VASP (PBEsol, Makov-Payne) gives a fourfold-coordinated vacancy in polar HfO<sub>2</sub> at Δμ(O) = −3 eV a thermodynamic trap depth for the first electron of 1.94 eV, a first-electron lattice relaxation energy E<sub>rel</sub> of 1.15 eV, a vertical excitation energy of the first trapped electron to the conduction band edge of 3.09 eV and an E<sub>bind</sub> of 0.000 eV. VASP (PBEsol, Makov-Payne) gives ZrO<sub>2</sub> with an O vacancy on a threefold site next to Sn (Δμ(O) = −3 eV) a thermodynamic trap depth for the first electron of 1.30 eV, a vertical excitation energy of the first trapped electron to the conduction band edge of 2.61 eV and an E<sub>bind</sub> of 0.368 eV. VASP (PBEsol, Makov-Payne) predicts that vacancy on a fourfold site next to Ti and Mg in Y<sub>2</sub>O<sub>3</sub> at a relative chemical potential Δμ(O) of −4 eV has a thermodynamic trap depth for the first electron of 1.44 eV, a correlation energy U of the defect center of 0.518 eV and an E<sub>bind</sub> of 1.88 eV.